transition-state theory on optB88-vdW//r2SCAN+rVV10 (no better than guessing on published processes) run on natively oxidised tungsten (modelled by amorphous WO3 with 4.1 OH per square nanometre) against amorphous SiO2 with 4.1 OH per square nanometre, initial uptake of tricarbonyl(trimethylenemethane)ruthenium after the inhibitor trimethoxy(propyl)silane (100 Pa; a full layer wherever it stays), P_prec = 10 Pa (remark: r2SCAN+rVV10 missed its lab check on sticking probabilities; first steps on ideal surfaces, not a film's selectivity; one patch of a glass that a learned potential made; the reference surface relaxed to a lower form; the slab has a lower form; this approach missed its lab check on selectivity; uptake on oxidised W is rough) finished: log10 of the uptake rate ratio, surface-oxidized W versus SiO2, 150 °C = -10.0, log10 of the uptake rate ratio, surface-oxidized W versus SiO2, 250 °C = 3.4, log10 of the uptake rate ratio, surface-oxidized W versus SiO2, 350 °C = 3.0